Computed values

crystal  space group  case  theory  remark  γ_surf [J/m2]
tetragonal BaGaAl(100) surface  P4/nmm  slab thickness = 8.9 Å  PBEsol  -  0.81
hexagonal CaPtGa(112̄0) surface  P6̄m2  slab thickness = 10.7 Å  r2SCAN  -  1.12
orthorhombic Ag₂H₂F₅(010) surface  Immm  slab thickness = 9.6 Å  optPBE-vdW  doubtful: it includes the strain energy of another functional's geometry  0.25
hexagonal NpCl₃(0001) surface  P6₃/m  slab thickness = 6.3 Å  MACE-MPA-0 (machine-learned potential)  -  0.32
BaGa2Al4  Cmmm  (100) surface, 9.0 Å film  vdW-DF2  doubtful: it includes the strain energy of another functional's geometry  0.58
tetragonal TaNb₂C₃(100) surface  P4/nmm  slab thickness = 7.9 Å  SG4  doubtful: it includes the strain energy of another functional's geometry  3.57
tetragonal Sc₂PdAu(110) surface  P4/mmm  slab thickness = 7.0 Å  HISS  doubtful: it includes the strain energy of another functional's geometry  1.24
monoclinic SbP₅(001) surface  P2₁/m  slab thickness = 16.3 Å  rVV10  doubtful: it includes the strain energy of another functional's geometry  0.57
Cs2PbCl6  P-3m1  (10-10) surface, 6.3 Å film  N12  -  0.05
monoclinic RbHgBr₃(001) surface  C2/m  slab thickness = 15.3 Å  r2SCAN  -  0.09
NbV2Ga2  C2/m  (001) surface, 9.7 Å film  HSE06  doubtful: it includes the strain energy of another functional's geometry  1.59
trigonal LaYCu₂Si₂(112̄0) surface  P3̄m1  slab thickness = 4.1 Å  PBEsol  doubtful: the cells may differ in a second way, such as a distortion that only some of them made, so their differences needn't come from the stated change  1.47
tetragonal Ti₂Rh₃(001) surface  I4/mmm  slab thickness = 7.5 Å  PET-OMAD-S (machine-learned potential)  -  1.70
rhombohedral TaTiSi₂(112̄0) surface  R3̄m  slab thickness = 3.6 Å  PBEsol  -  2.01
Ti6Sn2O  Fm-3m  (111) surface, 14.3 Å film  LDA  doubtful: it includes the strain energy of another functional's geometry  1.95
orthorhombic BaZnO₂(100) surface  Pnma  slab thickness = 11.9 Å  HSE06  -  0.94